DFT results

With rev-vdW-DF2, we obtain for the band of the Hf-O stretch of OH bonded to Hf (the 3rd highest in wavenumber of 3 such; 2 modes per cell) at the reacting site before the step Hf-O-H* + ZrCl4 → Hf-O-ZrCl3* + HCl (earlier: HfCl4 binds at O-H and loses Cl as HCl, then H2O replaces the grafted group's Cl with OH, releasing HCl (three times)) on α-cristobalite SiO2(101) with a single-silanol density of 4.9 nm⁻² (1.6 nm² supercell) (remark: not checked against measurements) an infrared intensity (per cell, field normal to the surface) of 5.6 km/mol.
Calculations on an In atom (bonded to 6 O; 3.81 Å from the defect) at an O vacancy holding one H (charge +1; as H on metal; the missing O was bonded to 2 Ga and 1 Zn; nearest metals Ga at 1.7 Å, Ga at 1.9 Å, Zn at 2.3 Å, Ga at 3.6 Å and In at 3.8 Å) in low-density amorphous structure of InGaZnO4 at 4.75 grams per cubic centimetre with LAK on r2SCAN geometries (remark: such values missed their lab check, which had only other elements; a learned potential made the glass) yield a quadrupole coupling C_Q of ¹¹⁵In of -230 MHz.
Calculations on Cl at the (11-21)[1-100] symmetric tilt grain boundary in hcp Ru (one solute atom per 0.84 nm²) with PBEsol (remark: the same calculation in r2SCAN missed its lab check) yield a segregation energy from a substitutional site in bulk Ru (negative if bound) (most stable site) of -1.13 eV.
Calculations on the reaction [C5H7O2]* + Mo(PhEt)2 → [C5H7O2]Mo(PhEt)* + PhEt (Mo(PhEt)2 = bis(ethylbenzene)molybdenum) at a full inhibitor layer of acetylacetone (enol) (bound by Hacac + OH* → C5H7O2* + H2O; 3.6 per nm²), less one molecule per cell, on amorphous Al2O3 with 7.2 OH per nm² (1.11 nm² cell, gas at 10 Pa) with transition-state theory on r2SCAN+rVV10 (remark: not checked against measurements; a lower path may exist; crowded by its periodic images; from a constrained structure, not a true saddle; one patch of a glass that a learned potential made; the slab has a lower form; with estimated vibrations) yield a log10 of the net rate per site in s⁻¹, ignoring competing reactions (150 °C) of -29.5, a log10 of the net rate per site in s⁻¹, ignoring competing reactions (250 °C) of -24.3 and a log10 of the net rate per site in s⁻¹, ignoring competing reactions (350 °C) of -20.8.
With PBEsol, we obtain for germanium (Fd-3m) (tensile axis ∥ [111], all other σij = 0) (remark: the same calculation in r2SCAN missed its lab check) an ideal tensile strength (first peak of the true stress) of 13.7 GPa.
Calculations on one Ar atom in non-crystalline HfSiO4 (energetically preferred site in one glass model, centered 3.01 Å from the nearest atom of the unperturbed network, closest approach Ar–O at 3.07 Å, guest at rest) with r2SCAN+rVV10 (remark: a learned potential made the glass) yield a Bader charge of Ar of -0.01 e, a largest displacement of an atom of the glass of 0.06 Å and a strain energy of the glass of 0.01 eV.
Calculations on rock salt AlN with Mg on 4.17% of the cation sites and Hf on 4.17% of the cation sites (stress-free, one quasi-random Al44Mg2Hf2N48 cell) with r2SCAN+rVV10 (remark: this method missed its lab check) yield an energy relative to the wurtzite phase of 266.4 meV per formula unit.
Calculations on the gas-phase dissociation MoCl3(OiPr) → MoCl2(OiPr) + Cl with PBE0-D3(BJ)//ωB97X-D3(BJ) (remark: not checked against measurements) yield a bond dissociation energy at 0 K of 3.43 eV.
Calculations on Pca2₁ ZrO2 with 6.25% Sc on cation sites, compensated by vacancies on 1.56% of O sites ((001) epitaxial film, biaxial strain of +2%, alloy modelled by one Zr30Sc2O63 SQS, spatially uniform switching where the spacer layers turn polar and the polar layers turn into spacers) with r2SCAN+rVV10 (remark: not checked against measurements; the path passes a structure below both polar states) yield a switching barrier of 20.7 meV per formula unit.
Calculations on the reaction O-H* + HfI4 → O-HfI3* + HI at a full inhibitor layer of trimethoxy(propyl)silane (bound by Si(nPr)(OMe)3 + H* → SiC5H13O2* + CH4O; 2.5 per nm²), less one molecule per cell, on a-HfO2 with an OH site density of 6.7 sites/nm² (1.19 nm² surface unit cell) with optB88-vdW//r2SCAN+rVV10 (remark: not checked against measurements; from a constrained structure, not a true saddle; one patch of a glass that a learned potential made; the constraint may raise the top; the true top may be higher) yield a transition-state energy (relative to the separated reactants) of -0.47 eV, an activation barrier (from the adsorbed state) of 1.07 eV and a shift of the transition-state energy by the inhibitor (inhibited less uninhibited surface, each at its best site) of 1.51 eV.
With CCSD(T)//ωB97X-D3(BJ), we obtain for the gas-phase ion-pair dissociation e⁻ + H2Se → SeH⁺ + H⁻ + e⁻ (remark: not checked against measurements) a thermochemical threshold energy at 0 K of 12.32 eV.
With HSE06-D3(BJ)//r2SCAN+rVV10, we obtain for the etch step (*Si)2(*SiF)SiF + H2O(g) → (*Si)2(*SiF)Si(OH) + HF(g) (H2O replacing F) on F-terminated Si(100)-(2×1) (one F per dimer atom) (1.18 nm² supercell) (remark: its k-points omit Γ, so the gap may be too wide) a lowest unoccupied level of the slab (after the step, with any gaseous product gone, relative to vacuum) of -4.88 eV.
Calculations on gaseous InCl(NMe3) (name: chloro(trimethylamine)indium) with ωB97M-V//ωB97X-D3(BJ) (remark: not checked against measurements) yield a vertical ionization energy of 8.16 eV, an adiabatic ionization energy of 7.78 eV, an adiabatic electron affinity of 0.12 eV and an anion vertical detachment energy of 0.23 eV.
With r2SCAN, we obtain for a Si dangling bond (backed by two O and one Si) with added H near the interface of SiO2 on Si(001) (model 2) (0.9 Å into the amorphous SiO2 from interface 1) (remark: one site in one model; the defect moves or rebonds away from this site; a lower structure may be missing; the same calculation in HSE06 missed its lab check) a passivation reaction energy (negative if exothermic) exchanging atoms with H2 molecules (Fermi level at mid-gap of Si) of -0.27 eV.
Calculations on one additional C atom incorporated in an amorphous Ta2N matrix (in one cell, at the most stable site, with nearby atoms Ta 2.11, Ta 2.17, Ta 2.21, Ta 2.28, Ta 2.33, Ta 2.51 Å away, without zero-point energy) with RPBE on rescaled r2SCAN geometries (remark: not checked against measurements; a learned potential made the glass) yield a solution energy at the most stable site (per atom, from diamond) of -1.56 eV.
With scalar-relativistic PBE0, we obtain for the Ga + W system (two neutral atoms in free space) (lowest electronic state found, relative to the separated-atom limit) (remark: not checked against measurements; lacks spin-orbit coupling, which matters here) an interaction energy (1 Å apart) of 170.4 eV, an interaction energy (1.1 Å apart) of 107.8 eV, an interaction energy (1.2 Å apart) of 68.74 eV, an interaction energy (1.3 Å apart) of 44.14 eV, an interaction energy (1.4 Å apart) of 28.45 eV and an interaction energy (1.5 Å apart) of 18.28 eV.
With HSE06 on r2SCAN geometries, we obtain for an O atom (bonded to 2 In and 2 Ga; 3.79 Å from the defect) at interstitial H (charge -1; as a hydroxyl; nearest metals Ga at 2.4 Å, Ga at 2.5 Å, Ga at 2.9 Å, In at 3.1 Å and Ga at 3.3 Å) in amorphous In-Ga-Zn oxide (In:Ga:Zn = 1:4:1) (remark: such values missed their lab check; a learned potential made the glass; metals trap two of the electrons, and in HSE06 such forms are almost never as stable as charge +1) a quadrupole coupling C_Q of ¹⁷O of -2.23 MHz.
With harmonic transition-state theory on optB88-vdW//rev-vdW-DF2, we obtain for the reaction SiHCH2CHCH2* → SiCH2CHCH2* + H* on Co/Si-terminated CoSi(100) (remark: the same calculation in rev-vdW-DF2 missed its lab check on barriers) a log10 of the forward rate constant in s⁻¹ (200 °C) of 10.3, a log10 of the forward rate constant in s⁻¹ (300 °C) of 10.9, a log10 of the forward rate constant in s⁻¹ (400 °C) of 11.3 and a log10 of the backward rate constant in s⁻¹ (300 °C, per site at unit coverages) of 12.8.
With dielectric-dependent range-separated hybrid r2SCAN, we obtain for the H adatom on freestanding monolayer β-antimonene a most stable charge with Fermi level in mid gap of 0.00 e, a highest stable charge of 1 e and a lowest stable charge of -1 e.
Calculations on EtSH adsorbed on bare α-MoO3(010) (molecularly adsorbed at 0.77 per nm²) with r2SCAN+rVV10 (remark: the gap nearly closes, so it's sensitive to the cell and method) yield a deformation energy of the surface of 0.01 eV, a deformation energy of the adsorbate of 0.00 eV, an interaction energy of the deformed adsorbate and surface of -0.28 eV and a nonlocal dispersion term of the adsorption energy of -0.19 eV.
With r2SCAN, we obtain for F interstitial at the coincidence-site-lattice interface between Al3Sc(111) and Ta-terminated TaN(0001) with the WC structure (solute at its lowest-energy site, one per 0.87 nm², with TaN strained -1.6% and -1.6% to fit a 1:4 surface-cell match at 0° rotation) (remark: an idealized interface, with no sites tried inside the TaN) a shortest F-Al distance from the solute of 1.88 Å, a shortest F-Sc distance from the solute of 2.17 Å and a Voronoi volume of the F solute of 11.7 Å³.
Calculations on the reaction Ni(THF)* + 2 Cl* → Ni vacancy + NiCl2(THF)(g) at a top Ni atom (originally bonded to 5 Cl) on NiCl2 surface with (10-14) orientation (surface unit cell of 1.44 nm²) with RPBE//r2SCAN+rVV10 (remark: not checked against measurements) yield a desorption energy of the etch product of 1.13 eV.
With r2SCAN, we obtain for substitutional vanadium on the titanium site in anatase (titanium dioxide) (ground-state configuration in each charge state) (remark: not checked against measurements) a relaxation volume (charge +1, Fermi level at the valence band top) of -1.7 Å³, a relaxation volume (charge +1, Fermi level at the conduction band bottom) of -2.3 Å³, a slope of the formation energy with tensile biaxial strain in the (001) plane (charge +1, Fermi level at the valence band top) of 51 meV/% and a slope of the formation energy with tensile strain under uniaxial stress along [100] (charge +1, Fermi level at the valence band top) of 21 meV/%.
With rev-vdW-DF2, we obtain for SiHOC(CH3)(CHC(CH3)(O))* → SiH* + acac* on Mo(321) (acac: acetylacetonate) (remark: this method missed its lab check; no saddle, as the path falls straight to the products; the top lies below the separated reactants or products) an energy of the proposed path's top above the adsorbed reactant of -0.04 eV.
With optB86b-vdW on r2SCAN geometries, we obtain for vacancy-mediated migration of copper in tantalum nitride (P-6m2) (substitutional on the N site, paired with V_N) (remark: the same calculation in r2SCAN missed its lab check; may not be converged with the cell's size) an activation energy of diffusion at a fixed vacancy concentration of 2.20 eV.
With DD-PBE0 + transition-state theory with r2SCAN prefactors, we obtain for oxygen vacancy in amorphous mixed In–Ga oxide, metal ratio In:Ga = 2:1 (180-atom model no. 6) (remark: a learned potential made the glass; not checked against measurements; corrected for the glass's own relaxation) an activation energy of the defect's diffusivity (charge +2, 100 to 400 °C) of 1.61 eV and a log10 of the diffusivity's Arrhenius prefactor in cm²/s (charge +2, 100 to 400 °C) of -1.1.
With r2SCAN+rVV10, we obtain for a t-ZrO2 (112) slab in vacuum (P42/nmc, 8 cation layers) (top and bottom surfaces each with 3 HF added per 37 Å², Miller indices of the 3.6 × 3.6 × 5.2 Å cell) (remark: not checked against measurements; it may have no barrier to the lower form; only metastable) a change from the bulk in the spacing between cation layers 1 and 2 (counted from the surface, mean of both faces) of -5.0 %, a change from the bulk in the spacing between cation layers 2 and 3 (counted from the surface, mean of both faces) of 6.0 %, a change from the bulk in the spacing between cation layers 3 and 4 (counted from the surface, mean of both faces) of -1.9 % and a change from the bulk in the spacing between cation layers 4 and 5 (counted from the surface, mean of both faces) of 2.5 %.
Calculations on gaseous CoOCl⁺ (quartet, cation of: chlorooxocobalt) with r2SCAN-D4//ωB97X-D3(BJ) (remark: a ground state's spin is unsure) yield an electronic energy of the sextet relative to the quartet of 0.38 eV.
Calculations on the gas-phase dissociation SiMe2F(NHSiMe3)⁺ → SiMe2(NHSiMe3) + F⁺ with ωB97M-V//ωB97X-D3(BJ) (remark: not checked against measurements) yield a dissociation energy at 0 K of 15.85 eV.
With r2SCAN+rVV10, we obtain for the reaction O-H* + Hf(NMe2)4 → O-Hf(NMe2)3* + HNMe2 (Hf(NMe2)4 = tetrakis(dimethylamido)hafnium) at a full inhibitor layer of (dimethylamino)trimethylsilane (bound by SiMe3(NMe2) + H* → SiC3H9* + C2H7N; 2.0 per nm²) on β-Si3N4(0001) with 6.0 OH/nm² and 6.0 NH/nm² (1.50 nm² surface unit cell) (remark: not checked against measurements; from a constrained structure, not a true saddle; the slab has a lower form) a transition-state energy (relative to the separated reactants) of 0.62 eV, an activation barrier (from the adsorbed state) of 1.18 eV and a shift of the transition-state energy by the inhibitor (inhibited less uninhibited surface, each at its best site) of 1.58 eV.
With RPBE//rev-vdW-DF2, we obtain for Mo(NH2)F2* dissociation to Mo(NH)F2* and H* on the Mo/N termination of β-Mo2N(001) (remark: this method puts whole depositions too far uphill) a reaction energy (each species adsorbed separately) of -0.09 eV.
Calculations on a single Co adatom supported on a WS2 monolayer sheet with r2SCAN+rVV10 (remark: this method missed its lab check on metal adatoms) yield an adsorption energy from the free atom (negative if bound) of -2.142 eV.